First-principles data

## NiAlSn (F4̄3m, cubic)
r²SCAN results
volume: 17.1 Å^3/atom

## K₂AgRhF₆ (Fm3̄m, cubic)
SevenNet-0 (machine-learned potential) results
volume: 16.8 Å^3/atom

## Hf₃VN₄ (Pmmm, orthorhombic)
r2SCAN+rVV10 results
volume: 11.1 Å^3/atom

## BaCa₂Br₆ (P3̄1m, trigonal), -1.2% uniaxial strain along [0001]
r²SCAN results
volume: 36.8 Å^3/atom

## AlTe (Fm-3m)
r2SCAN+D3(BJ) results
volume: 24.4 Å^3/atom

## AgNa₂LaI₆ (R3, rhombohedral)
WC results
volume: 37.9 Å^3/atom

## InGa₂P₃ (Imm2, orthorhombic)
GGA-PBEsol results
volume: 21.7 Å^3/atom

## Mg2HfGe3O10 (Cm)
GGA-PBEsol results
volume: 11.4 Å^3/atom

## RuCu₅ (R32, rhombohedral)
PET-OMAD-S (machine-learned potential) results
volume: 11.8 Å^3/atom

## CuNb₂S₆ (P1̄, triclinic)
GGA-PBEsol results
volume: 20.9 Å^3/atom

## ZrTiC₂ (P4/mmm, tetragonal)
WC results
volume: 11.5 Å^3/atom

## Li₂BaSrAs₂ (P3̄m1, trigonal)
GGA-PBEsol results
volume: 24.7 Å^3/atom